When Ge2PtRh (100) (Pmn21) (9.1 Å thick film) is calculated with PET-OMat-S (machine-learned potential), the specific surface energy is 1.3 J/m2.
When O3Pb2 (001) (P21/c) (10.8 Å thick film) is calculated with r2SCAN+rVV10, the conduction band minimum below the vacuum level is 4.5 eV.
When Zn substituting for Ca in CaY2SnO6 (R3) (1 in 4) is calculated with HSE06, the calculated largest energy gap near the Fermi level is 5.115 eV and the calculated E_gap (HOMO-LUMO) is 5.115 eV.
When a freestanding sheet of Ga3InSe2Te2 (Cm) (thickness 1 layer) is calculated with r2SCAN+D3(BJ), the formation energy is -0.4 eV/atom.
We ran PBEsol on Cd2RhYZn2 (Imm2) (remark: doubtful: the cell and its end members may not have kept one structure) and found that its ΔE_mix vs. F-43m YRhZn4 and F-43m YRhCd4 is 39.60 meV per atom.
We ran PET-MAD-S 1.6 (machine-learned potential) on AgIn2Sc3 (110) (P4/mmm) (4.7 Å thick film) and found that its specific surface energy is 1.2 J/m2.
When a neutral H interstitial in Mn2BiTe (P-6m2) (32-atom cell) is calculated with r²SCAN (remark: doubtful: it relaxed to a cell whose proportions differ from the given one's by over 8%), the DOS near EF (about ±0.4 eV) is 0.395 states/eV per atom, the spin polarisation in the vicinity of the Fermi level is 22.42 %, the total spin moment ms of the cell is 69.85 μ_B and the largest on-site spin moment is 4.436 μ_B.
We ran MS-B86bl on Rh substituting for Ti in TiO2-II (Pbcn) (1 in 8) and found that its total spin moment ms of the cell is 1 μ_B and its largest on-site spin moment is 0.580 μ_B.
We ran PBEsol on AlMg5Pt6 (Immm) and found that its formation energy is -0.9 eV/atom.
We ran SevenNet-l3i5 (machine-learned potential) on Ge2LaNiRu (I-4m2) and found that its mean atomic volume is 18 Å3/atom.
When GeMn (10-10) (P6/mmm) (15.9 Å thick film) is calculated with PBEsol+DMFT, the largest persistent d-electron local moment in the paramagnet is 2.570 μ_B and the max. instantaneous d moment is 3.002 μ_B.
When GaIrZn (10-10) (P-62m) (14.4 Å thick film) is calculated with HSE06 (remark: doubtful: it includes the strain energy of another functional's geometry), the specific surface energy is 1.5 J/m2.
When chlorine on the selenium site (Cl_Se) (site 2 of 5) in Cd3Se5TeZn3 (P3m1) (substitution level 1/15) is calculated with PBEsol, the substitution energy E_sub is 0.8 eV.
We ran PET-OMat-S (machine-learned potential) on CuMn2Sn2 (Pmma) and found that its formation energy is 0.0 eV/atom.
When zinc on the cobalt site (Zn_Co) in Ba2CoO6Pt (Fm-3m) (substitution level 1/4) is calculated with HSE06 (remark: not the ground state), the DOS near EF (about ±0.4 eV) is 0.156 states/eV per atom, the spin polarisation in the vicinity of the Fermi level is -99.79 %, the total spin moment ms of the cell is 17 μ_B and the largest on-site spin moment is 3.128 μ_B.
We ran rVV10 on a freestanding sheet of SSeSi (P21/c) (3-layer) and found that its calculated band gap is 2.6 eV.